Computed values

crystal  symmetry  theory  remark  enthalpy of mixing ΔH_mix from the P4/nmm end members LaInO and LaAlO [meV/atom]
InAlLa2O2  P4mm, no. 99  vdW-DF-C09  doubtful: it includes the strain energy of another functional's geometry  3.387